Compound; Space group; System; Functional; Remark; Result
Hf2CuSi4; Cmcm; r2SCAN structure, axes c < a < b; LAK; -; ballistic conductance per area (across the (111) plane) 0.355 ×10¹⁵ S/m²
NbIr; P4/mmm; -; PBEsol; "not checked against measurements; the lattice has imaginary phonons at 295 K in one or more functionals"; "ballistic conductance per area (across the (001) plane) 1.16 ×10¹⁵ S/m²; ballistic conductance per area (across the (100) plane) 1.23 ×10¹⁵ S/m²; ballistic conductance per area (across the (110) plane) 1.37 ×10¹⁵ S/m²; ballistic conductance per area (across the (101) plane) 1.32 ×10¹⁵ S/m²; ballistic conductance per area (across the (111) plane) 1.37 ×10¹⁵ S/m²; ballistic conductance per area (mean over all planes) 1.32 ×10¹⁵ S/m²"
NaTl; Cmcm; r2SCAN structure, axes c < b < a; r2SCAN + spin-orbit coupling; -; "ballistic conductance per area (across the (001) plane) 0.325 ×10¹⁵ S/m²; ballistic conductance per area (across the (100) plane) 0.170 ×10¹⁵ S/m²; ballistic conductance per area (across the (010) plane) 0.329 ×10¹⁵ S/m²; ballistic conductance per area (across the (110) plane) 0.286 ×10¹⁵ S/m²; ballistic conductance per area (across the (101) plane) 0.307 ×10¹⁵ S/m²; ballistic conductance per area (across the (011) plane) 0.316 ×10¹⁵ S/m²"
alpha-Zr; P6₃/mmc; r2SCAN-optimized geometry; HSE06; -; "ballistic conductance per area (across the (0001) plane) 0.533 ×10¹⁵ S/m²; ballistic conductance per area (across the (10-10) plane) 0.461 ×10¹⁵ S/m²; ballistic conductance per area (across the (11-20) plane) 0.472 ×10¹⁵ S/m²; ballistic conductance per area (across the (10-11) plane) 0.483 ×10¹⁵ S/m²"